Simulation summary

compound	space group	method	remark	enthalpy of formation [eV atom⁻¹]
In3AlO6	R3	RPBE	doubtful: it includes the strain energy of another functional's geometry	-1.65
CoNi2Si6	Immm	DFT-PBEsol	-	-0.52
beta1-NiZn	P4/mmm	DFT-PBEsol	-	-0.27
CdAs	Fm-3m	LAK	doubtful: it includes the strain energy of another functional's geometry	0.17
LuBr2	Fm-3m	DFT-PBEsol	-	-1.37
CuAu-ordered GaAlN2	-	PBE+D3(BJ)	-	-1.02
WSnC2	P3m1	PET-OMat-S (machine-learned potential)	-	0.78
W3VO8	Cmmm	vdW-DF-C09	doubtful: it includes the strain energy of another functional's geometry	-2.30
VGeSi	F222	r2SCAN+rVV10	-	-0.26
Y2In3BAs6	Cm	DFT-PBEsol	doubtful: it includes the strain energy of another functional's geometry	-0.28
AuBS2	I-42d	PET-OMAD-S (machine-learned potential)	-	-0.14
HfW2MoO8	P2/m	DFT-PBEsol	-	-2.29
PtNiGeSi	Pmc21	DFT-PBE	doubtful: it includes the strain energy of another functional's geometry	-0.44
HfZrC2	P4/mmm	LAK	-	-1.02
HfSnO4	I41/a	DFT-PBE	-	-2.44
Bi2OSI2	P-4m2	MACE-MPA-0+D3(BJ) (machine-learned potential)	-	-0.78